First-principles data

## NbCu3 (I4/mmm, #139)
PET-OMAD-S (machine-learned potential) results
formation energy: 0.09 eV/atom

## In2GaAl3N6 (P3m1, #156)
DFT-PBEsol results
formation energy: -0.74 eV/atom

## HfZr3N4 (Pm-3m, #221)
PET-OMat-S (machine-learned potential) results
formation energy: -1.81 eV/atom

## Rh3IrAl4 (P4/mmm)
DFT-r2SCAN results
formation energy: -1.14 eV/atom

## Sn3Ge5 (Pmm2, #25)
DFT (LDA) results
remark: doubtful: it includes the strain energy of another functional's geometry
formation energy: 0.06 eV/atom

## BaY3Pd (Pm-3m)
WC results
formation energy: -0.21 eV/atom

## wolframite-type MgMoO4
TM results
formation energy: -2.35 eV/atom
lab value: MgMoO4 (C2/m): formation enthalpy = -1400.1 kJ/mol (298 K)

## Au2AgCuIn2 (C2)
DFT (LDA) results
remark: doubtful: it includes the strain energy of another functional's geometry
formation energy: -0.09 eV/atom